Calculated properties

compound & symmetry & theory & result \\
\hline
orthorhombic CaAgTl$_2$Br$_5$ & Cmc2$_1$, #36 & r²SCAN+rVV10 & c-axis hole effective mass 1.6 m_0; hole effective mass along a 1.9 m_0; hole effective mass along b 44 m_0 \\
tetragonal Pt$_4$PdNi & P4/mmm, #123 & r²SCAN & plasma frequency ω$_p$ 6.86 eV; Fermi-surface rms average of v$_F$ 4.94 ×10⁵ m/s; λ × ρ$_0$ 6.14 ×10⁻¹⁶ Ω m²; ħω_p,min 6.12 eV; maximum plasma energy ħω_p 7.20 eV; resistivity–mean free path product along the best axis 5.67 ×10⁻¹⁶ Ω m² \\